DFT results

r2SCAN+rVV10 run on monoclinic Al1 As2 Na1 Se2 Sr3 [P2/m, no. 10] finished: average volume per atom = 27.3 Å³/atom
r²SCAN run on ZnH2 [I-42d] finished: average volume per atom = 12.0 Å³/atom